Simulation summary

orthorhombic Ca2BiCrO6 (Cmc21, orthorhombic); r²SCAN+U; elastic stiffness constant C44: 37.9 GPa; elastic stiffness constant C55: 30.5 GPa; elastic stiffness constant C66: 17.1 GPa
CsYbAlTe3 (Cmcm); r²SCAN+rVV10; number of 5p electrons per cesium atom in filled states: 6.0; DOS-weighted average of E − EF over occupied Cs 5p states: -10.10 eV; number of 5d electrons per ytterbium atom in filled states: 1.6; number of 4f electrons per ytterbium atom in filled states: 13.8; DOS-weighted average of E − EF over occupied Yb 4f states: -0.14 eV; number of 3p electrons per aluminum atom in filled states: 1.8
monoclinic Sr2InPbP (P21/m, monoclinic); r²SCAN+rVV10; Sr 4d PDOS at EF (states/eV/Sr atom): 0.037; In 5s PDOS at EF (states/eV/In atom): 0.005; In 5p PDOS at EF (states/eV/In atom): 0.051; Pb 6s PDOS at EF (states/eV/Pb atom): 0.00; Pb 6p PDOS at EF (states/eV/Pb atom): 0.017; P 3p PDOS at EF (states/eV/P atom): 0.009
cubic MnRuRhSb (F-43m, cubic); r²SCAN; number of 3d electrons per manganese atom in filled states: 5.6; DOS-weighted average of E − EF over occupied Mn 3d states: -3.11 eV; number of 4d electrons per ruthenium atom in filled states: 7.7; DOS-weighted average of E − EF over occupied Ru 4d states: -2.70 eV; number of 4d electrons per rhodium atom in filled states: 8.5; DOS-weighted average of E − EF over occupied Rh 4d states: -3.28 eV
orthorhombic Eu2BiS4 (Pnma, orthorhombic); r²SCAN; closest Bi–S contact distance: 2.65 Å; closest Eu–S contact distance: 2.83 Å
tetragonal MnPd3Al4 (P4/mmm, tetragonal); r²SCAN; number of 3d electrons per manganese atom in filled states: 5.8; DOS-weighted average of E − EF over occupied Mn 3d states: -2.57 eV; number of 4d electrons per palladium atom in filled states: 9.4; DOS-weighted average of E − EF over occupied Pd 4d states: -4.18 eV; number of 3p electrons per aluminum atom in filled states: 2.3; DOS-weighted average of E − EF over occupied Al 3p states: -4.19 eV
monoclinic K2MoO3(C2O4)·H2O (P21/c, monoclinic); r²SCAN+U+rVV10; E(VB) − E(VB−1): 0.00 eV
RbLa2Cl8 (Cmmm); r²SCAN+rVV10; enthalpy of formation: -2.48 eV/atom
monoclinic RbAgPbCl4 (P21/m, monoclinic); r²SCAN+rVV10; Vzz(Pb): 10.0 ×10²¹ V/m²; ηQ(Pb): 0.07
rhombohedral Ba2Pt6GaP (R-3m, rhombohedral); r²SCAN; D(EF): 0.39 per eV per atom
Rb4AuH3 (Pmmm); r²SCAN+rVV10; enthalpy of formation: -0.21 eV/atom
monoclinic LiScP2O7 (P21, monoclinic); r²SCAN; bulk modulus B0: 58 GPa
Rb2RuCl4F2 (C2/m); r²SCAN+rVV10; B/G ratio: 1.84; speed of sound (longitudinal): 2.85 km s⁻¹; transverse wave speed cT: 1.60 km s⁻¹; Debye velocity: 1.78 km s⁻¹; characteristic Debye temperature Θ: 183 K; minimal lattice thermal conductivity (k_min): 0.40 W m-1 K-1
orthorhombic CaCuGa (Imm2, orthorhombic); r²SCAN; average Bader volume of Ca: 14.0 Å3; average Bader volume of Cu: 20.8 Å3; average Bader volume of Ga: 23.3 Å3
Ba2CdTe2F2 (P-4m2); r²SCAN+rVV10; Vzz(Te): -26.7 ×10²¹ V/m²; ηQ(Te): 0.57
BaYAuTe3 (P21/m); r²SCAN+rVV10; elastic stiffness constant C46: -0.4 GPa
orthorhombic Cs2MgGeS4 (Fddd, orthorhombic); HSE06; calculated lowest direct bandgap: 3.91 eV; calculated E_gap with SO coupling: 3.91 eV
orthorhombic CsPuF4 (Pnma, orthorhombic); r²SCAN+U; closest Pu–F contact distance: 2.28 Å; closest Cs–F contact distance: 2.84 Å
trigonal LiPuSnCl6 (P-31c, trigonal); r²SCAN+rVV10 shifted to the HSE06 gap; ordinary-ray index of refraction at a wavelength of 589 nm: 1.89; n (E ∥ c, λ = 589 nm): 1.87
BaPdBr5 (C2/c); r²SCAN+rVV10; spectral width of the hyperbolic regime: 1.46 eV; ⟨ε2^inter⟩ (800–2500 nm): 1.6
rhombohedral Tl2InNpI6 (R3, rhombohedral); r²SCAN+rVV10; density of states effective mass for electrons: 18 m0; conduction band effective density of states Nc at 300 K: 2e+21 cm^-3; separation between the lowest conduction band and the next one of the same spin: 0.04 eV; ΔE from CBM to opposite-spin CBM: 0.77 eV; hole effective mass: 0.95 m0; hole DOS effective mass: 0.54 m0
tetragonal Y4Fe3IrSi4 (P-4m2, tetragonal); r²SCAN; D(EF): 0.57 per eV per atom
RbCu2TaSe4 (Ama2); r²SCAN + spin-orbit coupling; spin splitting ΔEVB: 0.00 meV; spin splitting of the conduction band: 25 meV
orthorhombic MgAu3Ga (Pmmn, orthorhombic); r²SCAN; total DOS at the Fermi energy calculated with SOC: 0.33 per eV per atom